Simulation summary

Calculations on SrCaZrRuO6 (I-4, No. 82) with DFT-PBEsol (remark: doubtful: the cell and its end members may not have kept one structure) yield an enthalpy of mixing ΔH_mix from the I4/m end members Sr2ZrRuO6 and Ca2ZrRuO6 of 4.320 meV per atom.